Calculated properties

LaRh₅Sb₂ in Immm, #71
functional: r2SCAN
n(La 5d) per atom summed over filled states: 2.1
centre of gravity of the occupied La 5d states with respect to the Fermi energy: -2.40 eV
n(La 4f) per atom summed over filled states: 0.2
centre of gravity of the occupied La 4f states with respect to the Fermi energy: -1.56 eV
n(Rh 4d) per atom summed over filled states: 8.4
centre of gravity of the occupied Rh 4d states with respect to the Fermi energy: -2.34 eV

Na₄TlRh₃O₈ in R3̄m, #166
functional: r2SCAN
n(Tl 6s) per atom summed over filled states: 0.9
centre of gravity of the occupied Tl 6s states with respect to the top of the valence band: -5.90 eV
n(Tl 6p) per atom summed over filled states: 0.7
centre of gravity of the occupied Tl 6p states with respect to the top of the valence band: -4.78 eV
n(Rh 4d) per atom summed over filled states: 7.3
centre of gravity of the occupied Rh 4d states with respect to the top of the valence band: -2.24 eV

Sb₂OS₂ in P4/nmm, #129
functional: r2SCAN+rVV10
n(Sb 5s) per atom summed over filled states: 1.8
centre of gravity of the occupied Sb 5s states with respect to the top of the valence band: -8.57 eV
n(Sb 5p) per atom summed over filled states: 1.8
centre of gravity of the occupied Sb 5p states with respect to the top of the valence band: -4.88 eV
n(O 2p) per atom summed over filled states: 4.9
centre of gravity of the occupied O 2p states with respect to the top of the valence band: -5.31 eV

Ca6Sn2P in P-62m
functional: r2SCAN
n(Sn 5s) per atom summed over filled states: 1.7
centre of gravity of the occupied Sn 5s states with respect to the Fermi energy: -7.26 eV
n(Sn 5p) per atom summed over filled states: 4.4
centre of gravity of the occupied Sn 5p states with respect to the Fermi energy: -1.76 eV
n(P 3p) per atom summed over filled states: 4.9
centre of gravity of the occupied P 3p states with respect to the Fermi energy: -3.27 eV